compound & case & theory & remark & initial-state O 1s binding-energy shift (relative to its element's mean in the defect-free film) [eV] & initial-state O 1s binding-energy shift (relative to the same atom without the defect) [eV] \\
\hline
amorphous InGaZnO4 quenched at 3 K/ps & O atom (bonded to 3 In and 1 Zn; 3.37 Å from the defect) at an O vacancy holding two H (charge 0; as two H on metals; the missing O was bonded to 2 In and 1 Ga; nearest metals Ga at 1.9 Å, In at 2.0 Å, In at 2.5 Å, Zn at 3.1 Å and Ga at 3.4 Å) & DFT (r2SCAN) & not checked against measurements; a learned potential made the glass; with the core hole its sign may differ & 0.26 & 0.10 \\